Within r2SCAN + T-matrix and Boltzmann transport, a Mn-for-In substitution in indium gallium zinc oxide (ZnInGaO4) [R3m, #160] (ordered structure, charge state +1, 3 unpaired electrons, free-carrier scattering neglected, defect concentration 1 × 10²⁰ cm⁻³) (remark: this method missed its lab check on dopants that give free carriers; the defect's scattering is probably a little low; leaves out scattering by the defect's spin or reorientation; the change in the bonds probably reaches beyond the atoms calculated; the real, disordered material conducts heat much less well) is found to have a lattice thermal conductivity at 300 K (perpendicular to c) of 24.3 W/(m K) and a lattice thermal conductivity at 300 K (along c) of 16.0 W/(m K).

Ag on Si's site in 4H-SiC [P63mc] (4H polytype, hexagonal (h) Si site, charge -1, 2 unpaired electrons, no free-carrier scattering, averaged over directions) was studied in PBEsol (partly with r2SCAN force constants) + T-matrix and Boltzmann transport (remark: the same calculation in r2SCAN missed its lab check on dopants that give free carriers; the defect's scattering is probably a little low; leaves out scattering by the defect's spin or reorientation; may not be converged in the phonon mesh; rough, as it's largely extrapolated to long waves; rough, as its electronic state depends on the k-points; the force constants are rough; sensitive to a small gap between the defect's levels), where its lattice thermal conductivity at 300 K (1e21 defects/cm³) equals 35.9 W/(m K).